* bare m-HfO2(-111) surface, surface Hf atom (bonded to 6 O, and to Cl of the adsorbate; 0.9 Å below the adsorbate-free surface's top heavy atom; one of 2 alike) beside intact adsorbed SiCl4, coverage 0.76 per nm²: r2SCAN ΔSCF on r2SCAN+rVV10 geometries (remark: its lab check passed, but had no case like this; its calibration, in a metal, may not carry over; at best metastable, as a reacted form is lower; less sure for a transition metal in a compound) core-level Hf 4f7/2 binding energy (from the vacuum level of the adsorbate-free surface, calibrated to one measured line) 21.72 eV
* InGaZnO4 quenched into the amorphous state at 3 K ps⁻¹, Zn atom (with a share of the trapped electrons; neighbours O at 1.97, 1.98 and 1.99 Å; nearest metal In at 2.58 Å; 1.99 Å from the defect) at an O vacancy (charge 0; the missing O was bonded to 1 In, 1 Ga and 1 Zn; nearest metals In at 1.7 Å, Zn at 2.0 Å, Ga at 2.1 Å, Zn at 2.8 Å and Ga at 3.1 Å): r2SCAN ΔSCF (remark: not checked against measurements; a learned potential made the glass; it may ionize in a larger cell) core-level Zn 2p binding-energy shift (relative to its element's mean in the defect-free film) -0.32 eV
* the Σ3 (22-1)/(001)[1-10] asymmetric tilt grain boundary in diamond-cubic Si: DFT-PBEsol (remark: not checked against measurements) grain boundary energy 0.514 J/m²
* quartz (silica) (space group P3_221, #154), (N_O + Mg_Si) complex, charge +1, C1 symmetry, atom: the defect's N, with 1 O and 1 Si as neighbours: DFT-r2SCAN single-atom (Einstein) wavenumber (stiffest axis, with all other atoms held) 1108 cm-1, single-atom (Einstein) wavenumber (middle axis, with all other atoms held) 367 cm-1, single-atom (Einstein) wavenumber (softest axis, with all other atoms held) 197 cm-1
* fluorinated wurtzite ZnO(10-10), with 11.9 F per nm², reaction Zn(CF3COO)* + F* → Zn vacancy + ZnF(CF3COO)(g) at a top Zn atom (originally bonded to 4 F and 1 O), 1.34 nm² cell: RPBE//r2SCAN+rVV10 (remark: not checked against measurements; the surface is metastable, as it has a lower form) desorption energy of the etch product 0.81 eV
* SiMe3(NMe2) adsorbed on TiN(111), with a full layer of NH in the places of the next N, coverage 1.08 per nm², intact: rev-vdW-DF2 (remark: not checked against measurements; an idealized termination) adsorption energy (negative if bound) -0.59 eV
* C2H5 adsorbate on Mo(321): rev-vdW-DF2 net Bader charge on the adsorbate -0.43 e, work function change on adsorption (one adsorbate per 1.11 nm²) -0.42 eV, highest harmonic wavenumber of the adsorbate 3036 cm-1
* Ru(0001), with a quarter layer of O in hcp hollows (2×2), surface Ru atom (bonded to H and 9 Ru, and to C of the adsorbate; 1.2 Å below the adsorbate-free surface's top heavy atom) beside intact adsorbed Pt(MeCp)Me3, coverage 0.99 per nm²: PBEsol ΔSCF on r2SCAN+rVV10 geometries (remark: its lab check passed, but had no case like this; partly dissociated, with a bond stretched by over 18%) core-level Ru 3d5/2 binding energy (from the Fermi level, calibrated to one measured line) 279.70 eV, core-level Ru 3d5/2 binding-energy shift (relative to the substrate's own line) -0.29 eV
* ZrO2 (Pca2₁) doped with Ce at 18.8% of the cation sublattice, stress-free, one quasi-random Zr26Ce6O64 cell: r2SCAN+rVV10 mean static permittivity (at fixed strain) 30.8, static permittivity along the long axis a (at fixed strain) 24.1, static permittivity along b (at fixed strain) 30.1, static permittivity along the polar axis c (at fixed strain) 38.2
* β-Si3N4(0001) slab terminated by 6.0 NH2 and 6.0 NH per square nanometer of surface, C atom (bonded to 3 H and B; one of 3 alike) of intact adsorbed BMe3, coverage 0.67 per nm²: PBEsol ΔSCF on r2SCAN+rVV10 geometries (remark: not checked against measurements) core-level C 1s binding-energy shift (relative to C bonded to 3 H and B in gaseous BMe3) -2.85 eV
* [NiCl(H2O)5]⁺ in aqueous solution, octahedral, triplet: ωB97M-V/SMD//B3LYP-D4 with no outer waters Wiberg bond order from Ni to Cl 0.28, lowest Wiberg bond order from Ni to water 0.14, highest Wiberg bond order from Ni to water 0.16
* clean NiAl(110) slab, C atom (bonded to 3 H and Si; one of 3 alike) of intact adsorbed SiMe3(OMe), coverage 1.08 per nm²: r2SCAN on r2SCAN+rVV10 geometries Bader charge of C (ground state) -0.78 e, range of the initial-state C 1s shifts over the like atoms (highest less lowest) 0.30 eV
* HfF4 (100) with one HfF4 unit added, reaction Hf* + F* + H(Me2amd)(g) → Hf(Me2amd)* + HF(g) (Me2amd = N,N'-dimethylacetamidinate) at the added Hf atom (originally bonded to 6 F), 1.52 nm² cell: rev-vdW-DF2//r2SCAN+rVV10 (remark: not checked against measurements) reaction energy of the ligand's uptake -0.51 eV
* wz-GaN:Be,Si with 12.5% Be and 12.5% Si as percentages of all cation sites, stress-free, one quasi-random Ga36Be6Si6N48 cell: r2SCAN+rVV10 mean Born effective charge of N (perpendicular to c) -2.59 e, mean Born effective charge of N (along c) -2.72 e
* clean RuAl(110) slab, surface Ru atom (bonded to H, 6 Al and 4 Ru; level with the adsorbate-free surface's top heavy atom; one of 2 alike) beside intact adsorbed Al(NMe2)3, coverage 1.00 per nm²: RPBE ΔSCF on r2SCAN+rVV10 geometries (remark: its lab check passed, but had no case like this) core-level Ru 3d5/2 binding-energy shift (relative to the substrate's own line) -0.08 eV
* gas-phase dissociative electron attachment e⁻ + B(NMe2) → B⁻ + NMe2: B2GP-PLYP-D3(BJ)//ωB97X-D3(BJ) (remark: not checked against measurements) thermochemical threshold energy at 0 K 4.91 eV